DFT results

According to r²SCAN+rVV10, substitutional Ba on the Al site at the 180° domain wall lying in the (10$\bar{1}$0) plane of wurtzite AlN (the zigzag inversion boundary IDB*, charge -1, one defect per 93 Å² of wall) has a shortest bond distance around Ba at the energetically preferred domain-wall site of 2.39 Å, a QTAIM (Bader) net charge of Ba at its lowest-energy position at the domain wall of 1.26 e, a d$_{min}$(Ba) in the preferred domain of 2.38 Å and a Bader charge on Ba in the energetically favoured domain of 1.26 e.